Computed values

Bi4NbO7Cl3 (No. 8) | r2SCAN+D4 | enthalpy of formation: -1.78 eV/atom
YNi6Si6 (No. 125) | DFT (r2SCAN) | enthalpy of formation: -0.39 eV/atom
YScMg6 (P-43m) | DFT (r2SCAN) | enthalpy of formation: 0.01 eV/atom
WNiB (No. 62) | DFT (r2SCAN) | enthalpy of formation: -0.37 eV/atom
Ti2AsH (No. 63) | DFT (r2SCAN) | enthalpy of formation: -0.84 eV/atom
ZrSn2O4 (No. 14) | hybrid DFT (HSE06) | enthalpy of formation: -2.21 eV/atom
Hf3Mo6C8 (No. 162) | DFT (r2SCAN) | enthalpy of formation: -0.37 eV/atom
CsHf2As3 (No. 164) | r2SCAN+rVV10 | enthalpy of formation: -1.00 eV/atom
ReTeSe (No. 2) | r2SCAN+rVV10 | enthalpy of formation: -0.29 eV/atom
Sc4Se2S (No. 65) | DFT (r2SCAN) | enthalpy of formation: -1.58 eV/atom
ZrGeO3 (No. 15) | DFT (r2SCAN) | enthalpy of formation: -2.73 eV/atom
La4GaN5 (No. 36) | r2SCAN+rVV10 | enthalpy of formation: -1.36 eV/atom
SrLaCuO4 (No. 107) | DFT (r2SCAN) | enthalpy of formation: -2.50 eV/atom
TlTi4V2O4N4 (No. 11), NM calculation | DFT (r2SCAN) | enthalpy of formation: -2.10 eV/atom
Ca2La2NiO7 (No. 7) | HSEsol | enthalpy of formation: -2.78 eV/atom
MgZn5O6 (No. 8) | hybrid DFT (HSE06) | enthalpy of formation: -1.73 eV/atom